Crystal & Symmetry & System & Functional & Remark & log10 D_Ti (cm²/s) at 100 °C, ∥ c, net transport, not tracer & log10 D_Ti (cm²/s) at 300 °C, ∥ c, net transport, not tracer & log10 D_Ti (cm²/s) at 400 °C, ∥ c, net transport, not tracer \\
\hline
orthorhombic TiSi & Pnma, orthorhombic & exactly stoichiometric & RPBE + transition-state theory with r²SCAN vibrations & the same calculation in r2SCAN missed its lab check on diffusion in compounds; leaves out a mechanism that could be faster; a lower path may exist & -71.1 & -45.9 & -39.0 \\